Calculated properties

GFN1-xTB (tight binding) gives MoSSe (space group P-6m2, hexagonal) (P-6m2 chemical order, 30% hetero-pairs) (remark: doubtful: it relaxed to a cell whose proportions differ from the given one's by over 8%) a cell volume per atom of 19.0 Å³ per atom.

PET-MAD-S 1.6 (machine-learned potential) gives AgF2 (space group P4_2/mnm, tetragonal) (remark: doubtful: it includes the strain energy of another functional's geometry) a relative energy E_rel (reference: Pbca structure) of 22.37 meV per atom.

SevenNet-l3i5 (machine-learned potential) predicts that AlGaP2 (space group P-4m2, tetragonal) (-1% equibiaxial strain in (001)) has a cell volume per atom of 20.6 Å³ per atom.

GGA-PBEsol predicts that LuRbTe2 (space group I4/mcm, tetragonal) has an effective mass of electrons of 0.84 mₑ.